Computed values

## β-Si3N4(0001) with 6.0 NH2 and 6.0 NH per nm², reaction N-H* + Al(OiPr)3 → N-Al(OiPr)2* + iPrOH (first ligand exchange), 1.50 nm² cell
r2SCAN+rVV10 results
zero-point correction to the activation barrier (from the adsorbed state): -0.13 eV
zero-point correction to the transition-state energy (relative to the separated reactants): -0.09 eV
zero-point correction to the adsorption energy before reaction: 0.04 eV
zero-point correction to the reaction energy (from the separated reactants to the separated products): -0.01 eV